Relaxed structures from a DFT study of the reaction AlF3* → AlF2* + F* on Al-terminated Al3Ta(110) precovered with 8.6 C per nm²

They can include metastable forms and reference structures, such as a clean host or a free molecule. Learned potentials proposed many of the starting structures, and made any amorphous part.

A slab (Al66C12Ta18), relaxed in rev-vdW-DF2 with the first 48 atoms held:
96
Lattice="10.8783 0 0 -2.7196 12.8247 0 0 0 25" pbc="T T F"
Al 1.36 2.138 6
Al 4.079 2.138 6
Al 6.799 2.138 6
Al 9.518 2.138 6
Al -1.36 6.412 6
Al 1.36 6.412 6
Al 4.079 6.412 6
Al 6.799 6.412 6
Al -1.36 10.687 6
Al 1.36 10.687 6
Al 4.079 10.687 6
Al 6.799 10.687 6
Al 0 0 7.36
Ta 2.72 0 7.36
Al 5.439 0 7.36
Ta 8.159 0 7.36
Ta 0 4.275 7.36
Al 2.72 4.275 7.36
Ta 5.439 4.275 7.36
Al 8.159 4.275 7.36
Al 0 8.55 7.36
Ta 2.72 8.55 7.36
Al 5.439 8.55 7.36
Ta 8.159 8.55 7.36
Al 1.36 2.138 8.72
Al 4.079 2.138 8.72
Al 6.799 2.138 8.72
Al 9.518 2.138 8.72
Al -1.36 6.412 8.72
Al 1.36 6.412 8.72
Al 4.079 6.412 8.72
Al 6.799 6.412 8.72
Al -1.36 10.687 8.72
Al 1.36 10.687 8.72
Al 4.079 10.687 8.72
Al 6.799 10.687 8.72
Ta 0 0 10.079
Al 2.72 0 10.079
Ta 5.439 0 10.079
Al 8.159 0 10.079
Al 0 4.275 10.079
Ta 2.72 4.275 10.079
Al 5.439 4.275 10.079
Ta 8.159 4.275 10.079
Ta 0 8.55 10.079
Al 2.72 8.55 10.079
Ta 5.439 8.55 10.079
Al 8.159 8.55 10.079
Al 1.305 2.074 11.431
Al 9.485 2.102 11.376
Al 3.99 2.18 11.353
Al 6.736 2.167 11.359
Al 4.045 6.428 11.394
Al 3.947 10.665 11.361
Al 6.735 10.729 11.447
Al 6.723 6.383 11.47
Al 9.492 6.453 11.476
Al -1.443 10.627 11.48
Al 1.315 6.402 11.564
Al 1.301 10.825 11.641
Al 8.006 4.191 12.623
Ta 2.782 8.554 12.71
Al 10.859 0.049 12.779
Al 5.127 0.357 12.802
Ta -0.156 4.144 12.768
Ta 8.037 8.441 12.81
Ta 7.962 0.136 12.851
Al 2.596 4.079 12.931
Ta 5.309 4.143 12.86
Al 0.06 8.651 13.109
Al 5.353 9.282 13.322
C 9.508 1.467 13.361
C 4.316 2.226 13.426
C 6.997 2.7 13.393
C 0.97 12.026 13.37
C 1.237 2.714 13.526
C 6.303 11.216 13.487
C -1.548 9.881 13.623
Ta 2.575 1.191 13.882
Al 4.711 6.774 13.919
C 6.525 7.749 14.037
Al 2.555 10.872 14.113
C 9.107 4.753 14.223
Al 7.482 6.048 14.187
Al 2.073 6.4 14.223
C 3.79 4.999 14.336
Al -0.58 6.328 14.314
Al -0.459 11.282 14.317
C 3.759 12.647 14.36
C -1.834 12.664 14.648
Al 8.617 2.809 14.67
Al 7.884 10.975 14.681
Al 0.019 1.65 14.884
Al 6.003 1.764 14.869
Al 3.929 3.21 15.302
Al 5.17 11.443 15.25
